MACE-MPA-0 (machine-learned potential) run on EuCd₂PSb [P3m1] finished: formation energy = -0.54 eV/atom
rVV10 run on Pb₃HfSn₂S₉ [Cmmm] (remark: doubtful: it includes the strain energy of another functional's geometry) finished: formation energy = -0.54 eV/atom
r2SCAN run on HfGeO₄ [P4̄m2] finished: formation energy = -2.61 eV/atom
LDA run on Tl4C2Ge [R3m] (remark: doubtful: it includes the strain energy of another functional's geometry) finished: formation energy = 1.26 eV/atom
PBE run on Pb3HfSnO7 [I4mm] (remark: doubtful: it includes the strain energy of another functional's geometry) finished: formation energy = -1.75 eV/atom
PBE run on Ag₂CuSb [Pmm2] finished: formation energy = 0.09 eV/atom
LAK run on SrAl2TiO6 [R32] finished: formation energy = -3.10 eV/atom
r2SCAN run on GdPtHgMg [F-43m] (remark: doubtful: it includes the strain energy of another functional's geometry) finished: formation energy = -0.71 eV/atom
PBE+U run on Rb5Fe2MnO6 [I-42d] finished: formation energy = -1.55 eV/atom
PBE run on HfWSe2Te2, sheet (remark: doubtful: it includes the strain energy of another functional's geometry) finished: formation energy = -0.51 eV/atom
PBE run on BaSrTi₂O₆ [P4/mmm] finished: formation energy = -3.12 eV/atom
PBE run on ilmenite-type MgGeO3 [R-3] finished: formation energy = -2.13 eV/atom [measured: MgGeO3 (phase not stated): formation enthalpy -1208.3 kJ/mol (298 K)]
PBEsol run on MnNi2Si [Fm-3m] finished: formation energy = -0.40 eV/atom
PBE+U run on K3CoGe2O7 [C2/c] finished: formation energy = -1.97 eV/atom
PBE run on Nb₃Zn [Pmm2] (remark: doubtful: it includes the strain energy of another functional's geometry) finished: formation energy = 0.14 eV/atom
PET-MAD-S 1.6+D3(BJ) (machine-learned potential) run on ordered ZnS₀.₂₅Se₀.₇₅ [Pm] finished: formation energy = -0.90 eV/atom